ordered Ba$_{0.5}$Ca$_{0.5}$Mg$_{2}$Sb$_{2}$ (Cmmm), 1:1 superlattice | r2SCAN+D3(BJ) (remark: doubtful) | effective mass of electrons 0.27 m_0
CdTiGa$_{2}$ (P4/mmm) | DFT-LDA | bulk modulus 114 GPa